Computed values

Y3Pt2Ni3 in P-62m / PBEsol+DMFT / largest lasting moment of a d shell in the paramagnet: 0.060 μB / largest instantaneous moment of a d shell: 0.995 μB / mass enhancement of the quasiparticles: 1.173